Simulation summary

| Compound | Space group | System | Functional | VBM depth below vacuum [eV] |
|---|---|---|---|---|
| monoclinic ZrO2 | P21/c | (11-1) surface | r²SCAN | 6.83 |
| Ga₂OF₄ | P2₁/c | (10-1)-oriented surface | r²SCAN | 10.40 |
| Sb₂O(SeO₃)₂ | Imm2 | (100)-oriented surface | r2SCAN+rVV10 | 5.54 |
| PtGeSe | Pca2₁ | (010)-oriented surface | r²SCAN | 5.61 |
| CsRhTe₂ | P6₃/mmc | (0001)-oriented surface | r2SCAN+rVV10 | 1.35 |
| MnSnN₂ | Pna2₁ | (120)-oriented surface | r²SCAN | 4.74 |
| HfSn3O8 | Cmmm | (010) surface | r²SCAN | 7.74 |
| Sc2Ni2GeTe | I-42d | (101) surface, no spin | r²SCAN | 3.66 |
| Mg2VO3 | I4/mmm | (110) surface | r²SCAN | 1.56 |
| 2H delafossite AuAlO₂ | - | (10-10)-oriented surface | r²SCAN | 4.78 |
| CaTa₂O₆ | Pbcn | (010)-oriented surface | r²SCAN | 7.53 |
| delafossite LaCuO₂ | - | (01-12)-oriented surface | r²SCAN | 4.11 |
| Q-phase NaNbO₃ | - | (100)-oriented surface | r²SCAN | 5.57 |
| Cs₂Cr₃Te₄ | C2/c | (001)-oriented surface | r²SCAN | 3.03 |
| LaZnPO | P4/nmm | (102)-oriented surface | r2SCAN+rVV10 | 3.92 |
| orthorhombic LiO₂ | - | (101)-oriented surface | r²SCAN | 4.56 |